Computed values

Task: estimate the r2SCAN result for Ga$_{3}$Zn$_{7}$ (No. 12).
Answer: abs. cross section per particle volume (small sphere in water, 400–700 nm) 5.6 μm²/μm³ and abs. cross section per particle volume (small sphere in water, 700–1350 nm) 2.5 μm²/μm³

Task: estimate the r2SCAN+rVV10 shifted to the HSE06 gap result for FeS$_{2}$C$_{2}$N$_{2}$ (No. 12).
Answer: direct optical absorption onset E$_{onset}$ at 1 μm⁻¹ 2.97 eV, theoretical absorption onset relative to the band gap 0.05 eV, direct optical absorption onset E$_{onset}$ at 10 μm⁻¹ 3.25 eV, absorption coefficient at 589 nm from direct transitions 0.00 per μm and ideal solar conversion efficiency of a 0.5 micron thick PV cell without phonon-assisted absorption 4.4 %